Simulation summary

When CaMgIn(10-10) in P-62m (20.7 Å thick film) is calculated with r2SCAN+SOC (remark: doubtful), the DOS within ~0.2 eV of E<sub>F</sub> is 0.555 states/eV per atom.